First-principles data

r2SCAN meta-GGA run on BaZrV2O8 (P-3m1) finished: ΔHf = -3.08 eV/atom
DFT-LDA run on hexagonal Co₂GeNiSi (P6̄m2) finished: ΔHf = -0.38 eV/atom